First-principles data

gaseous Pt(CO)3(PMe3) (name: tricarbonyl(trimethylphosphine)platinum) was studied in ωB97M-V//ωB97X-D3(BJ), where its Pt 5d share of the orbital emptied by vertical ionization equals 30 %, its P 3p share of the orbital emptied by vertical ionization equals 24 %, its C 2p share of the orbital emptied by vertical ionization equals 18 %, its O 2p share of the orbital emptied by vertical ionization equals 10 %, its P 3s share of the orbital emptied by vertical ionization equals 6 % and its C 2s share of the orbital emptied by vertical ionization equals 4 %.